Simulation summary

According to r²SCAN+rVV10 on rescaled r²SCAN geometries, the O–vacancy complex in Al (aluminum) in Fm-3m (vacancy creation plus O insertion from an O2 gas reservoir, O–Al coordination number 3) (remark: not checked against measurements) has a solution energy (without zero-point energy) of -2.94 eV and a solution energy (with zero-point energy from r2SCAN) of -2.90 eV.
According to HSE06 ΔSCF on r²SCAN+rVV10 geometries, a Cl atom (bonded to Si; Cl-Si 2.28 Å; one of 2 alike) of intact adsorbed Si2Cl6 on β-Si3N4 (0001) facet functionalized with NH2 at 6.0/nm² and NH at 6.0/nm² (surface concentration Γ = 0.67 nm⁻²) (remark: its lab check passed, but had no case like this) has a core-level Cl 2p3/2 binding energy (from the vacuum level of the adsorbate-free surface, calibrated to one measured line) of 202.28 eV.
According to DD-RSH-CAM, Si_Ge in α-germanium telluride in R3m (remark: this method missed its lab check) has an only stable charge of 0.00 e.
At the r²SCAN level, the coincidence interface of RuAl(110) with Al-terminated α-Al2O3(0001) (matched at 8:5 surface cells, rotated by 0°, Al2O3 strained by 2.3% and 0.3%) (remark: an idealized interface; a lower structure may exist; the conductor's atoms have changed the termination; the interface was relaxed in a higher electronic state) shows a shortest Al-Al distance across the interface of 2.63 Å, a shortest Al-O distance across the interface of 1.77 Å, a shortest Ru-Al distance across the interface of 2.45 Å and a shortest Ru-O distance across the interface of 3.27 Å.
According to r²SCAN+rVV10, a surface Si atom (bonded to 4 Si; 2.4 Å below the surface's top heavy atom; one of 9 alike) of Si(111), with one F on each top Si atom (remark: an idealized termination) has a shortest bond length Si-Si of 2.34 Å and a longest bond length Si-Si of 2.36 Å.
At the HSE06 on r²SCAN+rVV10 geometries level, the 8-formula-unit CaTiO3 perovskite supercell with 7 Sn substituted for Ti (single quasirandom configuration, fully relaxed at zero pressure) (remark: not checked against measurements) shows an energy relative to 0.125 perovskite CaTiO3 + 0.875 perovskite CaSnO3 of 23.2 meV per formula unit.
According to r²SCAN+rVV10, antipolar orthorhombic (Pbca) ZrO2 doped with 6.25 cat.% Y, charge-compensated by oxygen vacancies on 1.56% of the O sites (Zr30Y2O63 SQS supercell, one configuration, matched to the polar phase's (111) plane at -3% biaxial strain, own lowest-energy orientation) has an effective coordination number of Y of 6.4, a mean bond length of Y of 2.229 Å, an effective coordination number of Zr of 6.7, a mean bond length of Zr of 2.125 Å, an effective coordination number of O of 3.4 and a mean bond length of O of 2.128 Å.
At the RPBE + transition-state theory with r²SCAN vibrations level, the Ti adatom on the Si-terminated C49 TiSi2(010) surface (ideal surface with the energetically preferred termination) (remark: the same calculation in r2SCAN missed its lab check on pure metals' adatoms; its lowest form is Si vacancy plus Ti on Si's site plus 2 × Si adatom; a lower path may exist; this ideal face wouldn't be stable in equilibrium) shows a log10 of the defect's own diffusion coefficient in cm²/s at 300 °C (along [100]) of -8.2, a log10 of the surface mass-transport diffusivity δD in cm³/s at 100 °C (along [100], stoichiometric crystal) of -30.7, a log10 of the surface mass-transport diffusivity δD in cm³/s at 300 °C (along [100], stoichiometric crystal) of -23.7 and a log10 of the surface mass-transport diffusivity δD in cm³/s at 400 °C (along [100], stoichiometric crystal) of -21.8.